Crystal	Space group	Case	Method	Remark	Result
bare Mo(110) surface	-	O atom (bonded to 3 Mo of the surface) of reacted CO2 (split into O (on Mo) and CO (on Mo)), surface concentration Γ = 0.89 nm⁻²	RPBE ΔSCF on r²SCAN+rVV10 geometries	other products may be lower	binding energy E_b of the oxygen 1s level with respect to the Fermi energy after calibration to one experimental line 530.34 eV
intermediate in the aqueous cleavage of the Si-N bond of Si(OH)3-NHSi(CH3)3 (a cluster model of SiCN) by acid hydrolysis with H3O⁺	-	3 further explicit waters, etchant at 1 mol/L, associative path; at this point: adduct	ωB97M-V/SMD//B3LYP-D4	-	WBI of the Si–N bond to the leaving group 0.48; partial charge on the central Si from IAO population analysis 1.86 e; partial charge on the leaving nitrogen from intrinsic atomic orbital analysis -0.92 e
Nb	Im-3m, cubic	substitutional Cr impurity	RPBE + defect scattering theory	it's magnetic in only some functionals	specific residual resistivity (dilute limit) 1.27 μΩ cm per at.%
the product complex of the gas-phase reaction CoCp2 + Si(OH)(NH2)3 → Co(OSi(NH2)3)Cp + CpH	-	doublet; second reactant: a molecular model of a silanol on nitride; surface modeled: silicon nitride	ωB97X-D3(BJ)	-	length of the Co–C bond that is cleaved in the reaction 3.58 Å; Mayer bond order for the cobalt–carbon bond that undergoes cleavage in the reaction 0.00; length of the H–O bond that is cleaved in the reaction 2.41 Å; Mayer bond order for the hydrogen–oxygen bond that undergoes cleavage in the reaction 0.03; r(Co–O) for the bond made in the reaction 1.88 Å; Mayer bond order for the cobalt–oxygen bond established in the course of the reaction 0.65